DFT results

| formula | space group | case | method | remark | result |
|---|---|---|---|---|---|
| Ag2CrO2 | - | (10-10) thin film, about 10 Å thick | PBEsol+DMFT | - | largest lasting moment of a d shell in the paramagnet 2.877 μB; largest instantaneous moment of a d shell 3.037 μB |
| FeGa | R-3m | - | DFT-LDA | - | density of states within about 0.4 eV of the Fermi level 0.816 states/eV per atom; spin polarisation near the Fermi level -30.03 %; largest spin moment on one atom 1.834 μB |
| CoNi2Cu2Al5 | P4mm | - | DFT-LDA | doubtful | spin polarisation near the Fermi level -3.58 % |
| Ti4C2PSe | P-6m2 | neutral C vacancy, 32-atom cell, from the pure elements | r2SCAN+SOC | doubtful: it includes the strain energy of another functional's geometry | formation energy 2.8 eV |
| PtNi2Ga | I-4m2 | - | PET-OMat-S (machine-learned potential) | - | shear modulus (Hill average) 58.18 GPa; Young's modulus (Hill average) 158.2 GPa; elastic constant C11 241.6 GPa; elastic constant C12 148.0 GPa; elastic constant C13 169.8 GPa; elastic constant C33 233.6 GPa |
| CrMoSc2 | P4mm | neutral vacancy on the Cr sublattice, 32-atom cell, from the pure elements | r²SCAN | - | formation energy 1.3 eV |
| Sn4S3Se2Te3 | P3m1 | neutral S-on-Sn antisite (site 2 of 4), 36-atom cell | OFR2 | - | density of states within about 0.4 eV of the Fermi level 0.211 states/eV per atom |
| Cu3FeSe4 | P-43m | Ga on the Fe site, 1 in 4 | GGA-PBEsol | - | substitution energy 0.0 eV |
| VRh | Cmmm | (100) surface, 11.5 Å film | BEEF-vdW | - | work function 4.7 eV |
| CdO | - | (101) thin film, about 10 Å thick, with Hg for the outermost Cd | HSE | - | ionization potential 6.7 eV |
| Au2Ge2ScY | P3m1 | Ag on the Au site (7-fold site), 1 in 8 | MACE-MPA-0 (machine-learned potential) | - | substitution energy 0.7 eV |
| Fe2La2O3S2 (100) | I4/mmm | 5.9 Å film | GGA-PBEsol | - | net magnetic moment 0.8 μB per atom |
| ZrAu | P4/mmm | (110) surface, 10.7 Å film | rSCAN | - | work function 3.9 eV |
| I6InLu | C2 | - | HSE06+D3 | - | calculated band gap 2.6 eV |
| ordered PbS0.8Te0.2 | Immm | neutral vacancy on the Pb sublattice (site 1 of 3), 30-atom cell, from the pure elements | r²SCAN | - | formation energy 2.1 eV |
| CaAg4Sb | F-43m | - | PET-MAD-S 1.6 (machine-learned potential) | - | volume 21 Å³ per atom |